At the RPBE level, Nb$_5$B$_6$ (space group Cmmm, orthorhombic) (with lattice parameters ordered a < b) (remark: not checked against measurements) shows a spin-summed Fermi surface area of 24.1 Å⁻², a Fermi velocity averaged over the Fermi surface of 6.09 ×10⁵ m/s and a N(E$_F$) of 0.292 states/(eV atom).
At the r²SCAN level, Ga-site Sc next to the N self-interstitial ($\mathrm{Sc_{Ga}}$–$\mathrm{N_{i}}$) in wurtzite gallium nitride (charge +2, Cs symmetry, atom: the defect's N, with 1 N, 1 Ga and 1 Sc as neighbours) shows an Einstein frequency along the stiffest axis (all other atoms fixed) of 1340 cm^-1, a ν̃_E (intermediate-stiffness axis, all other atoms fixed) of 388 cm^-1 and a single-atom vibrational frequency in the softest direction with all other atoms frozen of 229 cm^-1.
According to r2SCAN-D4//ωB97X-D3(BJ), the gas-phase ligand exchange SiCl(CH3)3 + SiCl(CH3)3 → SiCl2(CH3)2 + Si(CH3)4 (remark: not checked against measurements; one step's saddle wasn't found in DFT) has a H(TS) − ΣH(isolated starting reactants) at 298 K for step 1 of 2 on the singlet path of 219.4 kJ/mol.
According to rev-vdW-DF2, the reaction H2* + Cl* → HCl* + H* on Al-terminated Al3Ta(110) precovered with 8.6 Cl per nm² (cell cross-section 1.4 nm^2) (remark: not checked against measurements; the surface itself rearranges; an adsorbed state may be short-lived; the layer rearranges into a lower form than its reference; the layer has a lower arrangement that the search missed; may include a further rebuilding of the surface) has a reaction energy with each species adsorbed separately of 0.19 eV.
According to LDA, polar orthorhombic (Pca21) HfO$_2$ with Si on 6.25% of the cation sites and Ti on 6.25% of the cation sites (σ = 0, Hf$_{28}$Si$_2$Ti$_2$O$_{64}$ SQS (one configuration), monodomain, direction 1 = longest axis, direction 3 = +P defined from the fluorite structure) (remark: not checked against measurements; the polar phase is strongly distorted) has an elastic constant C$_{11}$ of 269 GPa, an elastic constant C$_{22}$ of 400 GPa, an elastic constant C$_{33}$ of 374 GPa, an elastic constant C$_{23}$ of 144 GPa, an elastic constant C$_{13}$ of 74 GPa and an elastic constant C$_{12}$ of 129 GPa.
According to r2SCAN molecular dynamics, one impact of a neutral 50 eV Ar atom on Si(100)-2×1 fully covered by Br-Si-Si-Br dimers (incident at 30° from the normal, on a line that passes 1.73 Å from Br 2.1 Å above the top and 1.54 Å from Si 1.2 Å below the top, slab at 0 K, depths below the host's highest atom, negative above it) (remark: one trajectory, not a mean) has an E$_{kin}$ of the projectile at 27.5 fs of 36.56 eV, an E$_{kin}$ of the projectile at 32.3 fs of 40.32 eV, an E$_{kin}$ of the projectile at 53.1 fs of 9.96 eV, an E$_{kin}$ of the projectile at 222 fs of 0.81 eV, an E$_{kin}$ of the projectile at 384 fs of 0.71 eV and an E$_{kin}$ of the projectile at 555 fs of 0.20 eV.
At the DD-r2SCAN level, antisite C on the Si sublattice next to a Si vacancy defect ($\mathrm{C_{Si}}$–$\mathrm{Vac_{Si}}$) in 4H-silicon carbide (space group P6$_3$mc, hexagonal) (Si_h–Si_k site pair, M(q = -2) = 2 μ_B, M(q = -3) = 1 μ_B) (remark: the spin is unsure; such values missed their lab check) shows a vertical emission energy for recombination of a conduction band electron with the defect in charge state -2 of 0.18 eV, a vertical absorption energy for exciting an electron from the defect at charge -3 to the conduction band of 0.92 eV, a vertical transition energy for radiative hole capture, initial charge state -3 of 2.58 eV and a Franck-Condon photoionization energy for hole release from charge -2 of 3.33 eV.
According to harmonic transition-state theory on optB88-vdW//rev-vdW-DF2, the reaction CH3CC* → CH2CC* + H* on Al/Ru-terminated RuAl(110) (remark: the same calculation in rev-vdW-DF2 missed its lab check on barriers) has a decadic logarithm of the forward rate coefficient in s⁻¹ at 200 °C of 5.3, a decadic logarithm of the forward rate coefficient in s⁻¹ at 300 °C of 6.7, a decadic logarithm of the forward rate coefficient in s⁻¹ at 400 °C of 7.6 and a log₁₀(k_−1/s⁻¹), reverse step, per site with θ = 1 for each reacting adsorbate, T = 300 °C of 7.3.